{"compound": "Pt₂SnGeO₂", "space_group": "#7", "system": "m/n superlattice, m = 1, n = 1", "method": "r²SCAN", "E_form [eV atom⁻¹]": -0.8}